Simulation summary

r2SCAN meta-GGA run on InAs [F-43m], under a constant hydrostatic pressure of 4 GPa, in tension along [100], other stresses relaxed, stress and strain counted from the hydrostatic state finished: separation of the indium–arsenic neighbours most extended by the load at 12.5% applied tensile strain = 2.636 Å, separation of the indium–arsenic neighbours most extended by the load at 15% applied tensile strain = 2.649 Å, separation of the indium–arsenic neighbours most extended by the load at 17.5% applied tensile strain = 2.664 Å, separation of the indium–arsenic neighbours most extended by the load at 20% applied tensile strain = 2.679 Å